[GGA-PBE] Nb₈Al₂C₃N₃ (P3̄m1, #164), under uniaxial strain of +1.5% in the [0001] direction: atomic volume = 12.9 Å³ per atom
[HSE] Sn2Ge2P2IBr, sheet, -0.75% biaxial strain in its plane: calculated minimum direct band gap = 1.500 eV
[r2SCAN+rVV10] cupric oxide (Cmce, #64): calculated band-gap energy = 0.00 eV
[r²SCAN] Zr₂Ge₂PCl (P4mm, #99) (remark: doubtful): DOS within ~0.2 eV of EF = 0.154 states/eV per atom
[PET-OMat-S (machine-learned potential)] PdNiB₂ (Pmn2₁, #31) (remark: without LO-TO splitting): highest Γ-point phonon frequency = 759 cm⁻¹
[r²SCAN] PtNiSi4 (R-3m), at 2.5 GPa: atomic volume = 14.4 Å³ per atom
[r²SCAN] CdI2-type silicon disulfide (remark: doubtful: it includes the strain energy of another functional's geometry): relative energy E_rel (reference: Ibam structure) = 133.1 meV per atom
[DFT-LDA] CdZnTe2 (P-4m2): atomic volume = 29.5 Å³ per atom
[PBE+D3] Ga₈Te₃Se₃S₂ (Pm, #6) (remark: doubtful: it includes the strain energy of another functional's geometry): E_form = -0.53 eV/atom
[GGA-PBE] Sb₂SeTe₂, 2D form, in-plane strain: -0.5%, biaxial: strain energy per atom = 0.405 meV per atom, average in-plane stress (tensile positive) = -0.401 N/m
[revPBE+D3(BJ)] Ca₄NSbBr₂ (I4̄m2, #119), pressure: 4 GPa: atomic volume = 23.7 Å³ per atom
[PBE+U] Li₂Cr₃VO₈ (C2/m, #12): a = 10.16 Å, unit-cell parameter b = 5.992 Å, lattice parameter c = 5.890 Å, interaxial angle β in the conventional cell = 124.6 °
[GGA-PBEsol] GaAl₃As₄ (Amm2, #38), under uniaxial strain of -3% in the [100] direction (remark: doubtful): static refractive index n(0) averaged over directions = 3.226; vs expt.: Al0.75Ga0.25As (alloy, F-43m): refractive index 3.08 (film, at 1310 nm, m-line grating coupling)
[GGA-PBEsol] Ti₂CN (P4/mmm, #123), pressure: 2 GPa: lowest zone-center optical phonon frequency (negative if imaginary) = 299.4 cm⁻¹
[SevenNet-0 (machine-learned potential)] PtNiGe (Pm), +2% uniaxial strain along [001] (remark: doubtful: it relaxed to a cell whose proportions differ from the given one's by over 8%): atomic volume = 14.3 Å³ per atom
[PBE+D3(BJ)] TaMoS₄ (P6̄m2, #187), under biaxial strain of +2% in the (0001) plane: DOS within ~0.2 eV of EF = 0.401 states/eV per atom, strain energy per atom = 11.44 meV per atom, mean in-plane stress (negative in compression) = 5.084 GPa